polar orthorhombic (Pca21) HfO$_{2}$ with Se on 6.25% of the anion sites, no external stress, supercell composition Hf$_{32}$O$_{60}$Se$_{4}$ by HSE06 (remark: not checked against measurements) -> B$_{VRH}$ 196 GPa, shear modulus G (VRH) 89 GPa